DFT results

Nb2Ru5 [R-3m], on the lattice of Mo2Ru5 by PBEsol => density of states within about 0.2 eV of the Fermi energy 1.198 states/eV per atom
NiSb₂V [P6₃/mmc, no. 194] by SCAN => density of states within about 0.2 eV of the Fermi energy 0.619 states/eV per atom
HfNbPtS₆ [P3m1, no. 156] by r²SCAN => density of states within about 0.2 eV of the Fermi energy 0.264 states/eV per atom
ordered In₀.₂₅Ga₀.₇₅Ni [R3̄m, no. 166], +4.5% uniaxial strain along [11-20], other dimensions held by r²SCAN => density of states within about 0.2 eV of the Fermi energy 0.443 states/eV per atom, strain energy Es 17.80 meV atom⁻¹, uniaxial normal stress (compression negative) 9.441 GPa